First-principles data

Compound  Symmetry  Functional  Result
O₁₄P₄Rb₂Zn₃  P2₁, no. 4  DFT-r2SCAN  electron density-of-states effective mass 0.52 m₀; N_C (300 K) 9.3e+18 cm⁻³; CB1–CB2 separation 0.71 eV; effective mass (holes) 43 m₀; m*_DOS,h 13 m₀; hole effective density of states (Nv) at 300 K 1.1e+21 cm⁻³
CoCuSnTi  F4̄3m, no. 216  DFT-r2SCAN  electron density-of-states effective mass 1.5 m₀; N_C (300 K) 4.7e+19 cm⁻³; energy offset of the next same-spin conduction band 0.58 eV; effective mass (holes) 1.9 m₀; m*_DOS,h 4.3 m₀; hole effective density of states (Nv) at 300 K 2.2e+20 cm⁻³
Tl2UO2F4  C2/m  r²SCAN+rVV10  electron density-of-states effective mass 24 m₀; N_C (300 K) 3e+21 cm⁻³; CB1–CB2 separation 0.29 eV; effective mass (holes) 1.9 m₀; m*_DOS,h 2.1 m₀; hole effective density of states (Nv) at 300 K 7.4e+19 cm⁻³
Ac₂CrFeO₆  P4/mmm, no. 123  r²SCAN+U  electron density-of-states effective mass 9.9 m₀; N_C (300 K) 7.8e+20 cm⁻³; energy offset of the next same-spin conduction band 0.08 eV; effective mass (holes) 3.6 m₀; m*_DOS,h 4.0 m₀; hole effective density of states (Nv) at 300 K 2e+20 cm⁻³